{"formula": "an O vacancy with added Se near the interface of amorphous SiO2 on amorphous InGaZnO4 (model 2)", "case": "1.2 Å into the amorphous InGaZnO4 from interface 1", "xc": "TASK", "remark": "one site in one model; a metastable level in HSE06; includes a wider rearrangement of the stack; its depth differs with its charge; the same calculation in HSE06 missed its lab check", "Fermi level above the amorphous InGaZnO4 VBM at which charge states +2 and +1 have equal formation energy [eV]": 1.05}
{"formula": "single oxygen vacancy flanked by 2 N that substitute for 2 O, near the interface of amorphous Al2O3 on amorphous InGaZnO4", "case": "1.5 Å from interface 1 on the amorphous InGaZnO4 side", "xc": "HISS", "remark": "one site in one model; the same calculation in HSE06 missed its lab check", "Fermi level above the amorphous InGaZnO4 VBM at which charge states +3 and +2 have equal formation energy [eV]": 1.79}